DFT results

[HSE06] Mg2HgZnS4 (Cm, monoclinic), biaxially strained by +3% in the (010) plane: lattice parameter a = 13.62 Å, unit cell dimension b = 3.904 Å, c-axis lattice parameter = 7.177 Å, mass density = 3.913 g/cm³, nearest-neighbor distance averaged over all atoms = 2.441 Å, shortest bond length from Zn to its first coordination sphere = 2.392 Å